Computed values

N on O's site in a stack of monoclinic HfO2(010) between W(110) electrodes with 5.6 more O per nm², 1.7 Å from the electrode's outer plane at interface 1, at a site bonded to 2 Hf + 2 W, 9.4×10¹³ per cm²; DFT-HSE06 (remark: one site in one model; only its sign was checked against measurements); change in electron barrier height, ΔΦB,n (positive = higher EWF): 0.10 eV
reaction Zr(CH3)* → Zr(CH2)* + H* on Si-terminated ZrSi2(021) (axes c < a < b); harmonic transition-state theory on optB88-vdW//rev-vdW-DF2 (remark: the same calculation in rev-vdW-DF2 missed its lab check on barriers; the barrier may be too low, as DFT didn't follow the whole path); decadic logarithm of the forward rate coefficient in s⁻¹ at 200 °C: 0.1; decadic logarithm of the forward rate coefficient in s⁻¹ at 300 °C: 2.0; decadic logarithm of the forward rate coefficient in s⁻¹ at 400 °C: 3.3; log10 of the site-normalized backward rate constant in s⁻¹ at unit coverages, 300 °C: 3.2
(2×2)-O/Ru(0001) (0.25 ML, hcp hollow), intact adsorbed tBuOH, coverage 0.99 × 10¹⁴ cm⁻²; r2SCAN on r2SCAN+rVV10 geometries; electron work function (EWF) with adsorbate: 4.20 eV
Si(100)-(2×1), with one F on each dimer atom, etch step (*Si)CF3 + HF(g) → *SiF + CHF3(g) (HF breaking the last C-Si back bond; once the site has reacted with 2 F2; C in place of the reacting Si atom), 1.18 nm² cell; r2SCAN+rVV10 (remark: may include the relief of strain in an etched pit); r(Si–F) (newly formed bond, product): 1.61 angstrom
gaseous InH(OEt), name: ethoxohydridoindium; ωB97X-D3(BJ); net atomic charge of indium in the Hirshfeld scheme: 0.43 e; Hirshfeld partial charge on the terminal hydrogen bound to the central indium: -0.12 e; Hirshfeld partial charge of the ethoxo group: -0.31 e; Hirshfeld Nα − Nβ for the In atom: 0.68; net Hirshfeld spin population at the lone H ligand of the central In: 0.18; Hirshfeld spin population of the ethoxide ligand: 0.14
a-In–Ga–Zn–O with cation ratio In:Ga:Zn = 1:2:1, In atom (bonded to 4 O; to 6 O without the defect; 2.52 Å from the defect) at an O vacancy holding one H (charge +1; as H on metal; the missing O was bonded to 3 In and 1 Ga; nearest metals In at 1.9 Å, In at 2.5 Å, In at 2.6 Å, Ga at 2.7 Å and Zn at 3.0 Å); DFT-r2SCAN (remark: not checked against measurements; a learned potential made the glass; includes a lasting rearrangement of the glass; without the cell's charged background, about 0.2 eV higher per unit of positive charge; with the core hole its sign may differ); In 1s binding energy shift without final-state effects, relative to the In average in the defect-free film: 0.51 eV; In 1s binding energy shift in the initial-state approximation, relative to the same atom without the defect: 0.56 eV
palladium monosilicide (Pnma, orthorhombic), Pd–Si vacancy pair; DFT-PBEsol (remark: the same calculation in r2SCAN missed its lab check on diffusion in compounds; a lower path may exist); energy barrier for migration in the a direction, Em: 0.84 eV; total activation enthalpy of diffusion along [100], ΔHf + ΔHm, at stoichiometry and 300 °C: 2.62 eV; b-axis migration barrier: 0.76 eV; total diffusion barrier along the b axis including defect formation, at stoichiometry and 300 °C: 2.55 eV; migration barrier along c: 0.84 eV; c-axis diffusion activation energy Q, E_f + Em, stoichiometric composition at 300 °C: 2.62 eV
Sn-doped m-ZrO2 (P21/c), 18.8 cat% Sn, unstressed, disorder represented by a single Zr26Sn6O64 quasirandom cell; DFT-PBEsol (remark: not checked against measurements); mean optical dielectric constant: 5.24